Simulation summary

[GGA-PBEsol] Co4 Fe5 Pt1 (P4/mmm, #123), +3.6% [001] uniaxial strain: cell volume per atom = 11.5 Å^3/atom